NiSrBaF6 in P3m1, #156 was studied in DFT (r2SCAN) (remark: doubtful: the cell and its end members may not have kept one structure), where its ΔH_mix relative to Ba2NiF6 (P-3m1) and Sr2NiF6 (P-3m1) equals 14.84 meV/atom.